Q: What does DFT-LDA give for ordered Zn3Al0.5Ga1.5O6 in Pm?
A: The formation energy per atom is -2.0 eV per atom.

Task: estimate the GGA-PBEsol result for the delta-hafnium(III) nitride(001) surface (film 6.7 angstroms in thickness).
Answer: surface energy σ 1.7 J/m²

Task: estimate the WC result for the Cu6Zn(11-20) surface in R-3m (film 5.1 angstroms in thickness).
Answer: DOS near E_F (about ±0.2 eV) 0.351 states/eV per atom

Task: estimate the GGA-PBE result for P substituting for S (next to 1 Mo and 2 Re) in MoReS2Te2 in Imm2 (12.5% P).
Answer: DOS near E_F (about ±0.4 eV) 0.471 states/eV per atom

Q: What does Stillinger-Weber (force field) give for ordered HgSe0.75S0.25 in P-43m?
A: The highest zone-center phonon frequency of the computed cell is 328.8 cm^-1 and the alloy formation enthalpy from the F-43m parent compounds HgS and HgSe is 2.590 meV per atom.

Task: estimate the GGA-PBE result for the InAl2P3(11-20) surface in P3m1 (film 4.0 angstroms in thickness).
Answer: surface energy σ 0.6 J/m²

Task: estimate the r²SCAN result for Ru2CoCuAl8 in P4/mmm.
Answer: bulk modulus B 128 GPa

Task: estimate the GGA-PBEsol result for tantalum replacing tungsten in W2MoSi6 in C222 (site fraction 1/8).
Answer: unit-cell parameter a 4.599 Å, lattice parameter b 7.983 Å, lattice parameter c 6.572 Å, mean distance between the dopant and its 10 nearest neighbours 2.632 Å and ΔV_atom/V_atom 0.559 %

Task: estimate the PW91 result for the Ge3Si2C(100) surface in Imm2 (film 5.5 angstroms in thickness).
Answer: electron work function 4.8 eV

Q: What does DFT-LDA give for the ordered Sc0.5In0.25Ga0.25N(110) surface in P4/mmm (film 11.2 angstroms in thickness)?
A: The electron work function is 4.4 eV.

Q: What does GGA-PBEsol give for the GeSb2Se2Te2(10-11) surface in R-3m (film 7.1 angstroms in thickness)?
A: The electron work function is 4.6 eV.

Q: What does r²SCAN give for a sheet of BiOBr?
A: The unit-cell parameter a is 3.915 Å, the average distance from each atom to its closest neighbor is 2.614 Å, the geometric thickness (center to center of the outermost atoms) is 5.699 Å and the avg. distance from Bi to its 4 NNs is 2.323 Å.